DFT results

Fe2Pd5 (space group C2/c) by EAM (force field) => VRH shear modulus G 50.70 GPa, Young's modulus E in the Hill approximation 139.4 GPa, isotropic Poisson ratio (VRH) 0.375, longitudinal wave velocity of the polycrystalline aggregate 4.819 km/s, transverse elastic wave velocity in the polycrystal 2.154 km/s, Debye temperature from elastic constants 300.4 K
CuScSeTe (space group R3m) by PBEsol => VRH shear modulus G 5.36 GPa, Young's modulus E in the Hill approximation 15.59 GPa, C11 83.67 GPa, C12 57.39 GPa, C13 46.45 GPa, C33 59.37 GPa